First-principles data

gaseous WEtF5, name: ethylpentafluorotungsten; ωB97X-D3(BJ); maximum F-W-F angle 168 degrees
gaseous WF3Cl⁻, doublet, anion of: chlorotrifluorotungsten; ωB97X-D3(BJ); maximum F-W-F angle 179 degrees
gaseous W(vinyl)F5⁻, doublet, anion of: pentafluoro(vinyl)tungsten; ωB97X-D3(BJ); maximum F-W-F angle 175 degrees